Formula	Symmetry	System	Theory	Result	experiment
In4GaAlAs6	Cm	at a pressure of 2 GPa	r²SCAN	lattice parameter along the a axis 18.23 Å; b lattice parameter 4.170 Å; unit-cell parameter c 8.339 Å; calculated density 5.413 g cm⁻³; mean distance to the closest neighbouring atom 2.532 Å; distance from indium to the closest atom in its first coordination shell 2.597 Å	-
NbWSe3Te	P3m1	-	PBE+D3(BJ)	lattice parameter along the a axis 3.390 Å; unit-cell parameter c 13.00 Å; calculated density 8.226 g cm⁻³; mean distance to the closest neighbouring atom 2.598 Å	-
alpha-SnO	P4/nmm	+1% biaxial strain in the (001) plane	r2SCAN+D3(BJ)	lattice parameter along the a axis 3.839 Å; unit-cell parameter c 4.735 Å; calculated density 6.411 g cm⁻³; mean distance to the closest neighbouring atom 2.231 Å; distance from oxygen to the closest atom in its first coordination shell 2.231 Å; longest center-to-vertex distance in the O coordination polyhedron 2.231 Å	unstrained SnO (black tetragonal, P4/nmm): density 6.32 g/cm³; unstrained SnO (litharge type (B10), P4/nmm): a = 3.796 Å
Co3Bi4O6F6	P1	-	PBE+U	lattice parameter along the a axis 7.165 Å; b lattice parameter 7.168 Å; unit-cell parameter c 7.169 Å	-
KLaHfTiO6	F-43m	at a pressure of 3 GPa	r²SCAN	lattice parameter along the a axis 7.957 Å; calculated density 6.598 g cm⁻³; mean distance to the closest neighbouring atom 2.125 Å; distance from titanium to the closest atom in its first coordination shell 1.941 Å; longest center-to-vertex distance in the Ti coordination polyhedron 1.941 Å; volume change -1.510 %	-
Li2TaNbS6	R3	ε_biax = -2% in the (0001) plane	PBE	lattice parameter along the a axis 6.188 Å; unit-cell parameter c 17.18 Å; calculated density 4.198 g cm⁻³; mean distance to the closest neighbouring atom 2.359 Å; distance from tantalum to the closest atom in its first coordination shell 2.324 Å; longest center-to-vertex distance in the Ta coordination polyhedron 2.598 Å	-
ScGa2BP4	Pm	-	PBE	lattice parameter along the a axis 6.346 Å; b lattice parameter 3.709 Å; unit-cell parameter c 6.653 Å; calculated density 3.384 g cm⁻³; mean distance to the closest neighbouring atom 2.210 Å; interaxial angle β in the conventional cell 90.10 deg	-
LiAlTi2O6	Pmm2	at a pressure of 6 GPa	PBE	lattice parameter along the a axis 3.186 Å; b lattice parameter 8.654 Å; unit-cell parameter c 3.922 Å; calculated density 3.465 g cm⁻³; mean distance to the closest neighbouring atom 1.826 Å; distance from titanium to the closest atom in its first coordination shell 1.736 Å	-